First-principles data

Q: What does HSE06 on r2SCAN geometries give for an O atom (bonded to 1 Ga and 2 Zn; 3.16 Å from the defect) at an O vacancy holding one H (charge -1; as H on metal; the missing O was bonded to 1 Ga and 2 Zn; nearest metals Ga at 1.8 Å, Zn at 2.1 Å, In at 2.5 Å, Zn at 3.0 Å and Zn at 3.4 Å) in amorphous InGaZnO4 (remark: such values missed their lab check; a learned potential made the glass; metals trap two of the electrons, and in HSE06 such forms are almost never as stable as charge +1; includes a lasting rearrangement of the glass)?
A: The ¹⁷O NMR quadrupolar coupling parameter C_Q is 5.45 MHz.